{"formula": "GePdPtSi", "sg": "No. 6", "case": "1 + 1 superlattice", "xc": "PBE", "crystallographic density Dx [g/cm^3]": 10.45, "average nearest-neighbor distance [Å]": 2.467, "a-axis length [Å]": 5.715, "b lattice parameter [Å]": 3.634, "c [Å]": 6.155, "lattice angle β of the conventional cell [°]": 90.12}
{"formula": "GaSe", "case": "two-dimensional crystal", "xc": "HSEsol", "calculated VBM–CBM gap [eV]": 2.91}
{"formula": "Ga2SeS", "case": "sheet, two layers, turned 180°, S over Ga", "xc": "PBE+D3(BJ)", "remark": "doubtful", "VBM depth below vacuum [eV]": 5.47}
{"formula": "S2Ta", "case": "two-dimensional crystal, two layers, parallel, S over Ta", "xc": "PBE+D3(BJ)", "D(E) averaged from about 0.2 eV below to about 0.2 eV above EF [states/eV per atom]": 0.733, "adhesion energy between the two layers [J/m²]": 0.523}
{"formula": "GeSe", "case": "two-dimensional crystal, two layers, parallel, Ge over Ge", "xc": "HSE06@PBE", "remark": "doubtful", "electron affinity (EA) [eV]": 4.23}
{"formula": "EuTl2", "sg": "P63/mmc", "xc": "LAK", "magnetic moment per atom [μB per atom]": 2.35}
{"formula": "Cd4S2SeTe", "sg": "No. 6", "case": "2 + 2 superlattice", "xc": "PET-MAD-S 1.6 (machine-learned potential)", "volume per atom [Å3/atom]": 28.5}
{"formula": "HfCoNi", "sg": "Imma", "case": "1 + 1 superlattice", "xc": "PBE", "calculated VBM–CBM gap [eV]": 0.00}